Computed values

## Ge on Si's site near the interface of SiO2 on Si0.5Ge0.5(001) strained to Si, 3.0 Å into the amorphous SiO2 from interface 1, at a site bonded to 4 O
DFT-HSE06 results
remark: one site in one model; shallow levels aren't counted
stable charge across the gap of Si0.5Ge0.5: 0.00 e

## P on Si's site near the interface of pseudomorphic Si0.5Ge0.5 on Si(001), 3.4 Å into the Si from interface 1
TASK results
remark: one site in one model; shallow levels aren't counted
stable charge across the gap of Si0.5Ge0.5: 1 e